DFT-PBEsol run on NbTa2Mo3 (space group Amm2) finished: density of states within about 0.2 eV of the Fermi level = 0.634 states/eV per atom, shear modulus (Hill average) = 86.00 GPa, Young's modulus (Hill average) = 230.4 GPa, Drude plasma energy (mean over directions) = 7.403 eV, resistivity times mean free path, ρλ (mean over directions) = 7.183 10⁻¹⁶ Ω m², Poisson's ratio (Hill average) = 0.339
DFT-r2SCAN run on TiRu2NiAl2 (space group Cmmm, #65) finished: density of states within about 0.2 eV of the Fermi level = 0.211 states/eV per atom
DFT-r2SCAN run on Ti2ZrNi (space group P4/mmm, #123) finished: density of states within about 0.2 eV of the Fermi level = 0.933 states/eV per atom, mean Fermi velocity = 2.818 10⁵ m/s, Drude plasma energy (mean over directions) = 3.768 eV, Drude plasma energy (in the basal plane) = 3.904 eV, Drude plasma energy (along c) = 3.479 eV, resistivity times mean free path, ρλ (mean over directions) = 11.96 10⁻¹⁶ Ω m²
DFT-PBEsol run on Sn7C (space group P-43m, #215), +4.5% shear strain between [001] and [110] finished: density of states within about 0.2 eV of the Fermi level = 0.382 states/eV per atom, energy relative to the unstrained cell = 3.745 meV/atom, shear stress = 0.883 GPa
DFT-PBEsol run on TiCoAgCu (space group F-43m) finished: density of states within about 0.2 eV of the Fermi level = 0.762 states/eV per atom, mean Fermi velocity = 3.208 10⁵ m/s, spin polarisation near the Fermi level = 9.80 %, largest spin moment on one atom = 0.770 μB
DFT (LDA) run on MoAl3 (space group P63/mmc, #194), on the lattice of TiAl3 finished: density of states within about 0.2 eV of the Fermi level = 0.795 states/eV per atom
OFR2 run on PdNb2S4Se2 (space group C2/m), +1% uniaxial strain along [010], other dimensions held finished: density of states within about 0.2 eV of the Fermi level = 0.174 states/eV per atom
DFT (LDA) run on BaLa2O2 (space group I4/mmm, #139) finished: density of states within about 0.2 eV of the Fermi level = 1.157 states/eV per atom
DFT-HSE06 run on VW (space group Fd-3m, #227), -0.75% biaxial strain in the (111) plane finished: density of states within about 0.2 eV of the Fermi level = 0.726 states/eV per atom, mean Fermi velocity = 6.175 10⁵ m/s, energy relative to the unstrained cell = -1.799 meV/atom, mean in-plane stress, positive in tension = 2.123 GPa
DFT-r2SCAN run on Ba2TaMnO6 (space group Fm-3m, #225) (remark: not the ground state) finished: density of states within about 0.2 eV of the Fermi level = 0.171 states/eV per atom, spin polarisation near the Fermi level = 100 %, largest spin moment on one atom = 3.628 μB
DFT-HSE06 run on CuAsS (space group P-3m1), on the lattice of CuAsSe finished: density of states within about 0.2 eV of the Fermi level = 0.234 states/eV per atom
DFT (LDA) run on AuInS4 (space group C2/m) finished: density of states within about 0.2 eV of the Fermi level = 0.297 states/eV per atom
DFT-r2SCAN run on rutile NbO2 (space group P42/mnm) finished: density of states within about 0.2 eV of the Fermi level = 0.455 states/eV per atom
DFT-r2SCAN run on L12 TiIr3 (space group Pm-3m, #221), +1% biaxial strain in the (001) plane finished: density of states within about 0.2 eV of the Fermi level = 0.649 states/eV per atom, mean Fermi velocity = 4.913 10⁵ m/s, energy relative to the unstrained cell = 4.312 meV/atom, mean in-plane stress, positive in tension = 4.654 GPa
vdW-DF3-opt1 run on CaNi3Al2 (space group P6/mmm, #191), at 8 GPa (remark: doubtful) finished: density of states within about 0.2 eV of the Fermi level = 0.377 states/eV per atom
DFT-PBEsol run on HfZrMoPd (space group P4mm) finished: density of states within about 0.2 eV of the Fermi level = 0.657 states/eV per atom, mean Fermi velocity = 3.846 10⁵ m/s, shear modulus (Hill average) = 57.21 GPa, Young's modulus (Hill average) = 153.7 GPa, elastic constant C11 = 258.3 GPa, elastic constant C12 = 129.4 GPa